Simulation summary

formula; functional; remark; result
film of tetragonal CaHCl(001) on tetragonal Ba2CaWO6(110); r2SCAN+rVV10 with HSE06 band edges; -; "valence band offset ΔEv (positive if lower in Ba2CaWO6) -0.743 eV; conduction band offset ΔEc (positive if lower in Ba2CaWO6) -0.0661 eV"
film of cubic Cs2PtCl6(100) on eulytine-type Bi4Ge3O12(100); r2SCAN+rVV10 with HSE06 band edges; -; "valence band offset ΔEv (positive if lower in Bi4Ge3O12) 0.670 eV; conduction band offset ΔEc (positive if lower in Bi4Ge3O12) -0.757 eV"
Pnma LaYO3(100) on F-43m CuBr(100); r2SCAN+rVV10 with HSE06 band edges; -; "valence band offset ΔEv (positive if lower in CuBr) -2.24 eV; conduction band offset ΔEc (positive if lower in CuBr) 1.93 eV"
F-43m ScNiSb(110) on Fd-3m Si(110), fit 2; r2SCAN+rVV10 with HSE06 band edges; -; "valence band offset ΔEv (positive if lower in Si) 0.288 eV; conduction band offset ΔEc (positive if lower in Si) -0.468 eV"
film of high-temperature BaSiO3(001) on tetragonal AgGaSe2(101); r2SCAN+rVV10 with HSE06 band edges; -; "valence band offset ΔEv (positive if lower in AgGaSe2) -2.40 eV; conduction band offset ΔEc (positive if lower in AgGaSe2) 2.67 eV"
film of rhombohedral NaYS2(10-14) on α-CaF2(110), lattice match 2; r2SCAN+rVV10 with HSE06 band edges; -; "valence band offset ΔEv (positive if lower in CaF2) 4.30 eV; conduction band offset ΔEc (positive if lower in CaF2) -2.01 eV"
film of rhombohedral GeTe(11-20) on orthorhombic MgB4(101); r2SCAN+rVV10 with HSE06 band edges; -; "valence band offset ΔEv (positive if lower in MgB4) -0.218 eV; conduction band offset ΔEc (positive if lower in MgB4) -0.187 eV"
film of cubic FeSi(100) on rhombohedral AgScO2(01-12); r2SCAN+rVV10 with HSE06 band edges; -; "valence band offset ΔEv (positive if lower in AgScO2) 1.48 eV; conduction band offset ΔEc (positive if lower in AgScO2) -0.582 eV"
film of cubic ZrO2(110) on rhombohedral ZnTiO3(10-14); r2SCAN+rVV10 with HSE06 band edges; -; "valence band offset ΔEv (positive if lower in ZnTiO3) 0.581 eV; conduction band offset ΔEc (positive if lower in ZnTiO3) 0.815 eV"
I4/mmm Ca2ZnN2(001) on P63/mmc Mg3BN3(10-12); r2SCAN+rVV10 with HSE06 band edges; -; "valence band offset ΔEv (positive if lower in Mg3BN3) 1.59 eV; conduction band offset ΔEc (positive if lower in Mg3BN3) 0.611 eV"
Pca21 HfO2(110) on Cmcm MgTi2O5(001), fit 3; r2SCAN+rVV10 with HSE06 band edges; -; "valence band offset ΔEv (positive if lower in MgTi2O5) 0.202 eV; conduction band offset ΔEc (positive if lower in MgTi2O5) 1.79 eV"
film of cubic K2O(110) on cubic CdTe(110); r2SCAN+rVV10 with HSE06 band edges; -; "valence band offset ΔEv (positive if lower in CdTe) -0.969 eV; conduction band offset ΔEc (positive if lower in CdTe) 0.955 eV"
film of trigonal Sm2O2Se(01-11) on hexagonal Si3N4(10-10); r2SCAN+rVV10 with HSE06 band edges; 4f levels left out; "valence band offset ΔEv (positive if lower in Si3N4) 0.821 eV; conduction band offset ΔEc (positive if lower in Si3N4) -2.00 eV"
film of trigonal MgO2H2(0001) on trigonal CaMg2Sb2(0001); r2SCAN+rVV10 with HSE06 band edges; -; "valence band offset ΔEv (positive if lower in CaMg2Sb2) -4.66 eV; conduction band offset ΔEc (positive if lower in CaMg2Sb2) 0.713 eV"
film of trigonal Hf2N2S(0001) on hexagonal MoTe2(0001); r2SCAN+rVV10 with HSE06 band edges; -; "valence band offset ΔEv (positive if lower in MoTe2) -0.0849 eV; conduction band offset ΔEc (positive if lower in MoTe2) 0.456 eV"
film of rhombohedral BaTiO3(11-20) on trigonal BaMg2As2(0001); r2SCAN+rVV10 with HSE06 band edges; -; "valence band offset ΔEv (positive if lower in BaMg2As2) -3.38 eV; conduction band offset ΔEc (positive if lower in BaMg2As2) -1.29 eV"
film of cubic ZnSe2(100) on B1 LiH(100); r2SCAN+rVV10 with HSE06 band edges; -; "valence band offset ΔEv (positive if lower in LiH) -0.0761 eV; conduction band offset ΔEc (positive if lower in LiH) -2.39 eV"
film of cubic CsF(100) on cubic PbS(100); r2SCAN+rVV10 with HSE06 band edges; -; "valence band offset ΔEv (positive if lower in PbS) -3.99 eV; conduction band offset ΔEc (positive if lower in PbS) 2.91 eV"
film of orthorhombic Ag3AsS4(110) on hexagonal ZnO(10-10); r2SCAN+rVV10 with HSE06 band edges; -; "valence band offset ΔEv (positive if lower in ZnO) 0.979 eV; conduction band offset ΔEc (positive if lower in ZnO) 0.0461 eV"
film of orthorhombic CdP2(100) on cubic InP(100); r2SCAN+rVV10 with HSE06 band edges; -; "valence band offset ΔEv (positive if lower in InP) -0.152 eV; conduction band offset ΔEc (positive if lower in InP) 0.583 eV"
film of NaCl-type TbN(100) on trigonal Te(10-10); r2SCAN+rVV10 with HSE06 band edges; 4f levels left out; "valence band offset ΔEv (positive if lower in Te) -0.0441 eV; conduction band offset ΔEc (positive if lower in Te) 0.273 eV"
film of hexagonal ZnO(11-20) on pyroxene-type BiGaO3(001); r2SCAN+rVV10 with HSE06 band edges; -; "valence band offset ΔEv (positive if lower in BiGaO3) -0.404 eV; conduction band offset ΔEc (positive if lower in BiGaO3) -0.823 eV"
F-43m CdTe(110) on Fm-3m NaF(100), fit 2; r2SCAN+rVV10 with HSE06 band edges; -; "valence band offset ΔEv (positive if lower in NaF) 4.24 eV; conduction band offset ΔEc (positive if lower in NaF) -3.30 eV"
film of polar orthorhombic ZrO2(100) on tetragonal Ba3SiO5(001); r2SCAN+rVV10 with HSE06 band edges; -; "valence band offset ΔEv (positive if lower in Ba3SiO5) -2.23 eV; conduction band offset ΔEc (positive if lower in Ba3SiO5) -1.67 eV"